DFT results

alpha-quartz silica, Ir_Si defect, charge +2, spin 1/2, about C2 symmetry, nucleus: O with 1 Si at 1.74 Å and 1 Ir at 1.80 Å, 1.8 Å from the atom with the most spin, mean of 2 alike by DFT-HSE06 => isotropic ¹⁷O hyperfine coupling a -11.7 MHz, axial ¹⁷O hyperfine coupling b (A∥ = a + 2b) -27.0 MHz, quadrupole coupling eQVzz/h of ¹⁷O -9.01 MHz, field-gradient asymmetry η 0.03, net spin on the atom (in its Voronoi cell) 0.126 electrons, net s spin on the atom (in its PAW sphere) 0.002 electrons